Simulation summary

We ran HSE06 hybrid DFT on a (001)-oriented surface of Hf$_3$N$_4$ (C2/m, No. 12) (thickness t = 10.8 Å) and found that its E$_{surf}$ is 1.40 J/m^2.